DFT results

## amorphous InGaZnO4 (cooled at 270 K/ps), O atom (bonded to 3 In at 2.07 to 2.10 Å), defect-free, quenched sample 5
r2SCAN with semicore states results
remark: such values missed their lab check; a learned potential made the glass
electric quadrupole coupling constant C_Q of the O-17 nucleus: 4.82 MHz